Calculated properties

According to r²SCAN molecular dynamics, the recoil ejection of N from the surface of (110)-oriented molybdenum with 14.3 × 10¹⁴ nitrogen atoms/cm² added to its bare surface (outermost surface N, 2-fold coordinated to Mo, one run after a 8.372 eV kick straight out along the normal, lateral cell area 0.84 nm², 0 K) has a N restoring force (t = 68.85 fs) of 0.17 eV/Å.